Computed values

crystal & symmetry & case & method & remark & maximum zone-center phonon frequency (no LO-TO splitting) [cm^-1] \\
\hline
tetragonal SnAlMn & I4mm, tetragonal & - & HSE06 & without LO-TO splitting & 387 \\
tetragonal Bi$_2$MgSrCs$_2$ & P$\bar{4}$m2, tetragonal & - & MACE-MPA-0 (machine-learned potential) & without LO-TO splitting & 161 \\
cubic FeLaSr$_2$O$_6$ & Fm$\bar{3}$m, cubic & - & MACE-MPA-0 (machine-learned potential) & not the ground state; without LO-TO splitting & 606 \\
ScInAl2N4 & P-4m2 & at 5 GPa & PET-OMat-S+D3(BJ) (machine-learned potential) & without LO-TO splitting & 751 \\
rhombohedral ordered Hg$_{0.4}$Zn$_{0.6}$S & R3m, rhombohedral & uniaxial ε_[11$\bar{2}$0] = +2%, ε$_⊥$ = 0 & Stillinger-Weber (force field) & without LO-TO splitting & 445 \\
tetragonal AgBaNaGeSe$_4$ & I$\bar{4}$, tetragonal & - & r2SCAN & without LO-TO splitting & 272 \\
BaSr2NiO4 & C2/c & at 7.5 GPa & HSE06 & without LO-TO splitting & 671 \\
orthorhombic Pb$_2$PtCaO$_6$ & Cmmm, orthorhombic & under an applied pressure of 5 GPa & r2SCAN & without LO-TO splitting & 647 \\
orthorhombic SnPt$_2$Y$_2$ & Immm, orthorhombic & - & MACE-MPA-0 (machine-learned potential) & without LO-TO splitting & 165 \\
Cd3HgSTe3 & R3m & - & PBEsol & without LO-TO splitting & 261 \\
monoclinic PbSnSr$_3$Li$_4$N$_6$ & Cm, monoclinic & - & MACE-MPA-0 (machine-learned potential) & without LO-TO splitting & 632 \\
tetragonal Li$_2$Au$_4$YLa$_5$ & I4mm, tetragonal & - & PBEsol & without LO-TO splitting & 292 \\